Computed values

crystal, symmetry, case, method, remark, result, experiment
Fe₃S₄, R3̄m, -, rVV10, -, density 4.631 g/cm³; lattice constant a 3.271 Å; lattice constant c 34.34 Å, "a = 3.47, c = 34.5 Å (smythite); Fe3S4 (greigite, Fd-3m): density = 4.079 g/cm³ (calculated from X-ray cell)"
LiMg₃Hf₄Co₆, Pm, -, vdW-DF2, -, volume 16.8 Å³/atom, -
CaIrCoSi₂, F222, F222 order, MACE-MPA-0 (machine-learned potential), -, transverse speed of sound in a polycrystal 2.943 km/s; elastic Debye temperature 386.7 K, -
PbSnSeTe, P4mm, -, r²SCAN0, doubtful, theoretical band gap 1.00 eV, -
GaBN2, P-4m2, -, PBEsol, -, hole mass (harmonic mean over directions) 0.539 m_e; shear modulus (Hill average) 179.4 GPa; Young's modulus (Hill average) 439.0 GPa; elastic constant C11 529.8 GPa; elastic constant C12 60.92 GPa, -
AuCu2Li, I-4m2, +1.6% biaxial strain in the (110) plane, PBEsol, -, "density of states within about 0.2 eV of the Fermi level 0.263 states/eV per atom; mean Fermi velocity 9.770 10⁵ m/s; energy relative to the unstrained cell 4.210 meV/atom; mean in-plane stress, positive in tension 3.231 GPa", -
Sc₂RuCu, Fm3̄m, -, r²SCAN+SOC, -, formation energy -0.49 eV/atom, -
V4C2InSn, P-6m2, -, MACE-MPA-0 (machine-learned potential), -, bulk modulus 136 GPa, -
La₂Au₆Tl, P3̄m1, -, HISS, -, lowest optical phonon at the zone centre (negative if imaginary) 23.51 cm⁻¹, -
NaC₉H₇O₇, P1̄, -, r²SCAN+D3(BJ), doubtful, electron effective mass 8.58 m_e, -
PtIrCu₂Al₂, Fmm2, -, optB88-vdW, -, formation energy -0.16 eV/atom, -
CuS₂TaO₇, Cmcm, -, GW (G0W0 from PBE), -, onset of strong absorption (10 per μm) 5.503 eV; reflectance at 589 nm 11.16 %; refractive index at 589 nm 2.003; extinction coefficient at 589 nm 0.000; refractive index at 193 nm 2.546; extinction coefficient at 193 nm 0.257, -
ScAl₆GaN₈, P3m1, -, PBEsol, -, hole mass (harmonic mean over directions) 0.805 m_e; median energy of the optical transitions 7.765 eV, -
LaY₂B₆, R3̄m, +2% biaxial strain in the (0001) plane, HSE06, -, density of states within about 0.2 eV of the Fermi level 0.322 states/eV per atom, -
Mn₂CoMg, F4̄3m, -, LDA, doubtful, density of states within about 0.2 eV of the Fermi level 1.173 states/eV per atom; mean Fermi velocity 1.442 10⁵ m/s; spin polarisation near the Fermi level 80.56 %; largest spin moment on one atom 2.436 μB, -
Sn₂HgS₃, I4/mmm, -, LDA, -, lowest optical phonon at the zone centre (negative if imaginary) 35.16 cm⁻¹, -
La₃Sn₄Ge₂, C2/m, -, r²SCAN+SOC, -, theoretical band gap 0.00 eV, -
Sc₆HfZrO₂, Cm, -, r²SCAN, -, bulk modulus 91 GPa, -
C12H6S6, C2/c, -, PBEsol+D3(BJ), -, electron effective mass 3.23 m_e, -
MgCd₂Hg₂S₅, R3m, -, PBEsol, -, volume 24.6 Å³/atom, -
La₄SbP₂Te, P2/m, -, PBEsol, -, bulk modulus 69 GPa, -
Ti₂Hf₂O₇, C2/m, -, HSE06, -, theoretical band gap 2.48 eV, -
K₄IrS₄, C2/m, -, MACE-MPA-0 (machine-learned potential), not the ground state, formation energy -0.77 eV/atom, -
Cs₂KRbMg₂Cd₂Sb₄, Fmm2, "+2.4% uniaxial strain along [100], other dimensions held", TASK, -, electron effective mass 0.23 m_e, -
SrAu2Sn2, P4/nmm, on the lattice of SrAu2Zn2, N12, -, theoretical band gap 0.00 eV, -
Ca2TlGaN2, P4mm, -, PBEsol, "doubtful: the k-mesh, or the interpolation on it, may be too coarse", density of states within about 0.2 eV of the Fermi level 0.133 states/eV per atom, -
Ir₂Pt, P3̄m1, -, r²SCAN, -, volume 14.6 Å³/atom, -
BaScB2O6, R-3, -1% uniaxial strain along [1-100], LDA, -, theoretical band gap 0.00 eV, -
MnPb₄S₂Te₃, I4mm, -, r²SCAN, -, hole mass (harmonic mean over directions) 0.340 m_e; largest spin moment on one atom 4.450 μB, -
WNb, R3̄m, -, vdW-DF-cx, -, formation energy 0.43 eV/atom, -
TaZn₇, Fm3̄m, +1.5% uniaxial strain along [111], HSE06, -, theoretical band gap 0.00 eV, -
ErNiO₂, R3̄m, -, PBEsol+DMFT, not the ground state; 4f levels left out, theoretical band gap 2.45 eV, -